Computed values

Within r2SCAN, from the optical spectrum, NiCuAl in Cmcm is found to have a plasma energy of the free electrons of 6.19 eV.
Within r2SCAN+rVV10, from the optical spectrum, Fe2Zn in I4/mmm is found to have a plasma energy of the free electrons of 6.72 eV.
Ta$_{2}$Ru in I4/mmm (wavelength: 633, thickness: 10) was studied in PBEsol, from the optical spectrum, where its plasma energy of the free electrons equals 5.75 eV.
Pr$_{12}$Ni$_{6}$Zn in Im$\bar{3}$ was studied in r2SCAN, from the optical spectrum, where its plasma energy of the free electrons equals 2.17 eV.
Within r2SCAN, from the optical spectrum, FeCo4Ga in C2/m is found to have a plasma energy of the free electrons of 5.97 eV.
Within r2SCAN, from the optical spectrum, SrHf$_{3}$N$_{4}$ in P6$_{3}$/mmc is found to have a plasma energy of the free electrons of 4.70 eV.
Sc$_{7}$Ni$_{2}$Te$_{2}$ in Imm2 was studied in r2SCAN, from the optical spectrum, where its plasma energy of the free electrons equals 2.07 eV.
MgIr$_{7}$ in Fm$\bar{3}$m was studied in r2SCAN, from the optical spectrum, where its plasma energy of the free electrons equals 7.49 eV.
Ga3Se in R-3m was studied in r2SCAN+rVV10, from the optical spectrum, where its plasma energy of the free electrons equals 7.05 eV.
TmCuAl in P$\bar{6}$2m was studied in r2SCAN, from the optical spectrum, where its plasma energy of the free electrons equals 4.19 eV.
Within r2SCAN+rVV10, from the optical spectrum, Sr3Bi2O in Cmcm is found to have a plasma energy of the free electrons of 4.34 eV.
TiTa$_{6}$Mo$_{5}$ in P4/mmm was studied in r2SCAN+rVV10, from the optical spectrum, where its plasma energy of the free electrons equals 6.55 eV.
Within PBEsol, from the optical spectrum, Ba$_{3}$Ta$_{4}$O$_{12}$ in Im$\bar{3}$m (wavelength: 633, thickness: 10) is found to have a plasma energy of the free electrons of 3.78 eV.
Within r2SCAN, from the optical spectrum, LiTiO$_{2}$ in Fd$\bar{3}$m is found to have a plasma energy of the free electrons of 1.35 eV.
Within r2SCAN+rVV10, from the optical spectrum, Ga$_{3}$Se$_{4}$ in P$\bar{4}$3m is found to have a plasma energy of the free electrons of 3.58 eV.
Within r2SCAN, from the optical spectrum, Ti$_{2}$TaC$_{3}$ in P$\bar{3}$m1 is found to have a plasma energy of the free electrons of 5.45 eV.